Formula & Symmetry & Case & Method & Remark & Calculated band gap [eV] \\
\hline
rhombohedral Ga1 N5 Sc2 Y2 & R-3m, no. 166 & on the lattice of Sc2In2GaN5 & DFT-HSE06 & - & 1.2 \\
orthorhombic Hf1 Ni1 Ti1 & Pnma, no. 62 & - & DFT-HSE06 & - & 0.0 \\
VCoSi & R-3m & - & DFT-HSE06 & - & 0.6 \\
trigonal Bi1 Cs1 H1 In1 & P3m1, no. 156 & +2% biaxial strain in the (0001) plane & DFT-HSE06 & doubtful & 0.4 \\
NaBaOH & P4/nmm & - & DFT-r2SCAN & - & 2.6 \\
tetragonal Fe7 Pt1 & I4/mmm, no. 139 & - & PBEsol+DMFT & - & 0.0 \\
trigonal Co3 Fe2 Pt1 & P-3m1, no. 164 & -2.4% uniaxial strain along [0001] & DFT-PBEsol & - & 0.0 \\
triclinic As1 B4 Ga2 In2 P7 & P1, no. 1 & P1 order with 17% unlike pairs & DFT-HSE06 & doubtful: a label or description may not fit the structure that was computed & 1.0 \\
orthorhombic Al3 In1 P4 & Amm2, no. 38 & - & GW (G0W0 from HSE06) & - & 2.3 \\
TiSn3SSe7 & P3m1 & - & AM05 & doubtful: the gap is so narrow that the bands may be crossed or inverted & 0.0 \\
orthorhombic Ba2 Cd1 Sr1 Te4 & Imma, no. 74 & Imma order with 62% unlike pairs & TASK & - & 2.0 \\
KCrF6 & R-3 & spins 120° spiral & HISS & - & 4.1 \\